Computed values

bare α-Al2O3(0001), surface Al atom (bonded to 3 O, and to F of the adsorbate; 0.4 Å above the adsorbate-free surface's top heavy atom) beside reacted SF4 (split into F3S (on O) and F (on Al)), coverage 0.73 per nm²
functional: HSE06 ΔSCF on r²SCAN+rVV10 geometries
remark: its lab check passed, but had no case like this; its calibration, in a metal, may not carry over; other products may be lower
binding energy E_b of the aluminum 2p3/2 level with respect to the vacuum level of the surface without adsorbates (calibrated to one measured line): 77.97 eV